Ti(CH3)Cl3 adsorbed on the silicon-terminated (021) face of the C49 polymorph of TiSi2 (a axis shortest, b axis longest) | detailed balance with unit sticking on optB88-vdW//rev-vdW-DF2 (remark: the same calculation in rev-vdW-DF2 missed its lab check on binding energies) | common logarithm of the desorption rate coefficient k_des in s⁻¹ at 200 °C 10.7 | common logarithm of the desorption rate coefficient k_des in s⁻¹ at 300 °C 11.6 | common logarithm of the desorption rate coefficient k_des in s⁻¹ at 400 °C 12.2
SiH2Cl2 on Si-terminated NiSi2(111) | detailed balance with unit sticking on optB88-vdW//rev-vdW-DF2 (remark: the same calculation in rev-vdW-DF2 missed its lab check on binding energies) | common logarithm of the desorption rate coefficient k_des in s⁻¹ at 200 °C 11.5 | common logarithm of the desorption rate coefficient k_des in s⁻¹ at 300 °C 12.1 | common logarithm of the desorption rate coefficient k_des in s⁻¹ at 400 °C 12.5
cyclo[CH2CH2CH2CH2CH2CH2CHCH] adsorbed on Al-terminated θ-CuAl2(001) | detailed balance with unit sticking on optB88-vdW//rev-vdW-DF2 (remark: the same calculation in rev-vdW-DF2 missed its lab check on binding energies) | common logarithm of the desorption rate coefficient k_des in s⁻¹ at 200 °C 4.7 | common logarithm of the desorption rate coefficient k_des in s⁻¹ at 300 °C 7.1 | common logarithm of the desorption rate coefficient k_des in s⁻¹ at 400 °C 8.7
HCHO adsorbed on Al-terminated RuAl(100) | detailed balance with unit sticking on r2SCAN+rVV10//rev-vdW-DF2 (remark: the same calculation in rev-vdW-DF2 missed its lab check on binding energies) | common logarithm of the desorption rate coefficient k_des in s⁻¹ at 200 °C -2.1 | common logarithm of the desorption rate coefficient k_des in s⁻¹ at 300 °C 1.2 | common logarithm of the desorption rate coefficient k_des in s⁻¹ at 400 °C 3.5
Ir(111) with adsorbed SiH3Cl | detailed balance with unit sticking on r2SCAN+rVV10//rev-vdW-DF2 (remark: the same calculation in rev-vdW-DF2 missed its lab check on binding energies; some starts fell apart, so it may be short-lived) | common logarithm of the desorption rate coefficient k_des in s⁻¹ at 200 °C 9.5 | common logarithm of the desorption rate coefficient k_des in s⁻¹ at 300 °C 10.4 | common logarithm of the desorption rate coefficient k_des in s⁻¹ at 400 °C 11.0
Ru(dmbd)(CO)3 adsorbed on Ru(10-15), dmbd: 2,3-dimethylbutadiene | detailed balance with unit sticking on r2SCAN+rVV10//rev-vdW-DF2 (remark: the same calculation in rev-vdW-DF2 missed its lab check on binding energies) | common logarithm of the desorption rate coefficient k_des in s⁻¹ at 200 °C -29.8 | common logarithm of the desorption rate coefficient k_des in s⁻¹ at 300 °C -21.0 | common logarithm of the desorption rate coefficient k_des in s⁻¹ at 400 °C -14.8
AlI3 adsorbed on Al/Sc-terminated Al3Sc(111) | detailed balance with unit sticking on r2SCAN+rVV10//rev-vdW-DF2 (remark: the same calculation in rev-vdW-DF2 missed its lab check on binding energies) | common logarithm of the desorption rate coefficient k_des in s⁻¹ at 200 °C -9.5 | common logarithm of the desorption rate coefficient k_des in s⁻¹ at 300 °C -5.0 | common logarithm of the desorption rate coefficient k_des in s⁻¹ at 400 °C -1.8
TiCl4 on the γ-TiAl(110) surface terminated by Al | detailed balance with unit sticking on r2SCAN+rVV10//rev-vdW-DF2 (remark: the same calculation in rev-vdW-DF2 missed its lab check on binding energies; the slab's lower magnetic state isn't used) | common logarithm of the desorption rate coefficient k_des in s⁻¹ at 200 °C -9.9 | common logarithm of the desorption rate coefficient k_des in s⁻¹ at 300 °C -5.2 | common logarithm of the desorption rate coefficient k_des in s⁻¹ at 400 °C -1.9